DFT results

bilayer of H-MoSTe (S-Mo-Te from the bottom) on WSe2 midway between AbA BaB and AbA CbC stacking, stacking sequence read from the bottom up, capital letters denote anions, lattice-matched by strain by rev-vdW-DF2 in Quantum ESPRESSO on VASP's geometries (remark: not checked against measurements; sensitive to the choice of valence shells) => total energy minus that of the AbA BaB stacking sequence 18.27 meV per unit cell
amorphous indium gallium zinc oxide with an atomic ratio of In:Ga:Zn = 3:2:1, O atom (bonded to 4 In; 3.21 Å from the defect) at an O vacancy holding two H (charge 0; as two H on metals; the missing O was bonded to 2 In, 1 Ga and 1 Zn; nearest metals Zn at 1.9 Å, Ga at 2.1 Å, In at 2.5 Å, In at 3.1 Å and In at 3.6 Å) by r2SCAN meta-GGA (remark: such values missed their lab check; a learned potential made the glass) => ¹⁷O QCC (C_Q) 2.33 MHz, EFG asymmetry parameter η 0.85
gas-phase reaction Al(CH3CH(CH2)CH3)2(MeCp) → Al(CH3CH(CH2)CH3)(CH3CHCH2)(MeCp) + CH3 by r²SCAN-D4//PBE0-D3(BJ) (remark: not checked against measurements) => enthalpy change for the reaction at 298 K 293.1 kJ/mol
bare W(110), reaction HfCp2Me2 → Hf(C5H5)2Me* + Me* (HfCp2Me2 = bis(cyclopentadienyl)dimethylhafnium), 1.13 nm² cell, gas at 10 Pa by transition-state theory on optB88-vdW//r²SCAN+rVV10 (remark: r2SCAN+rVV10 missed its lab check on sticking probabilities; the adsorbed molecule has a nearly broken bond; the product can fall back, so it assumes a further step that takes 1 s) => log10(r_net / s⁻¹) per site at 150 °C, competing reactions neglected -10.3, log10(r_net / s⁻¹) per site at 250 °C, competing reactions neglected -8.1, log10(r_net / s⁻¹) per site at 350 °C, competing reactions neglected -6.7, log10(r_net / s⁻¹) per site at 450 °C, competing reactions neglected -5.6
gas-phase dissociation InH(OEt) → In(OEt) + H by CCSD(T)//ωB97X-D3(BJ) (remark: not checked against measurements) => D_0 0.82 eV
monoclinic ZnGaInO₄ [P2/m, no. 10], Se incorporated on the O sublattice (Se_O), Ga and Zn ordered in rows, charge +2, on the O site with 2 Ga at 1.90 Å and 2 Zn at 1.99 to 2.34 Å, atom: Zn with 3 O at 1.84 to 2.01 Å and 1 Se at 2.32 Å, 2.3 Å from the defect by HSE06 ΔSCF on r²SCAN geometries (remark: such values missed their lab check, which had only other elements) => Zn 2p core-level binding energy shift from the defect-free crystal 1.23 eV
Al(CH₃CH(CH₂)CH₃)2Cl* → Al(CH₃CH(CH₂)CH₃)2* + Cl* on the Al/Rh-terminated RhAl(110) surface by harmonic transition-state theory on optB88-vdW//rev-vdW-DF2 (remark: the same calculation in rev-vdW-DF2 missed its lab check on barriers) => log10 of the site-normalized backward rate constant in s⁻¹ at unit coverages, 300 °C 10.1, common logarithm of the reaction probability per molecule striking the surface from the gas at 300 °C 0.0
bare Ru(0001), reaction [C6H17N2Si]* + Ru(C6H6)(chd) → [C6H17N2Si]Ru(C6H6)* + chd (Ru(C6H6)(chd) = (benzene)(1,3-cyclohexadiene)ruthenium) at a full inhibitor layer of bis(dimethylamino)dimethylsilane (bound by SiMe2(NMe2)2 → SiC6H17N2* + ½ H2; 1.9 per nm²), 1.57 nm² cell by rev-vdW-DF2//r²SCAN+rVV10 (remark: not checked against measurements) => overall reaction energy, separated reactants to separated products 2.33 eV
gas-phase reaction AlCl2(OEt) → AlCl(OEt) + Cl by ωB97M-V//PBE0-D3(BJ) (remark: not checked against measurements) => bond strength as the dissociation enthalpy at T = 298 K 497.9 kJ/mol, ΔG (298 K, 1 bar) 458 kJ/mol, ΔG (500 K, 1 bar) 430 kJ/mol, ΔG (700 K, 1 bar) 402 kJ/mol
4H-SiC, Mn incorporated on the Si sublattice (Mn_Si), +1 charge state with 2 unpaired electrons, at the Si k site of the 4H polytype by r2SCAN meta-GGA => Mn off-centering distance d_off 0.02 angstrom
single interstitial Zn atom in a-AlN, in the +2 charge state, mean over the most stable site of each cell by r2SCAN meta-GGA (remark: this method missed its lab check; a learned potential made the glass) => nearest-neighbor distance of Zn 1.88 angstrom
α-quartz SiO₂(0001) with a silanol number of 9.7 OH/nm² (all geminal), etch step (*O)2Si(OH)2 + H2O(g) + NH3(g) → (*O)Si(OH)3 + *OH + NH3(g) (H2O breaking the Si-O back bond, with NH3 as the proton's relay), supercell cross-section 1.44 nm² by RPBE//r²SCAN+rVV10 (remark: not checked against measurements) => co-adsorption energy of the two reactant molecules (negative if bound) -0.52 eV, overall reaction energy (isolated reactants to isolated products) 1.03 eV, ΔE on going from isolated reactants to isolated products at the preferred site among those tested 0.52 eV, reaction energy before product desorption (relative to isolated reactants) 1.15 eV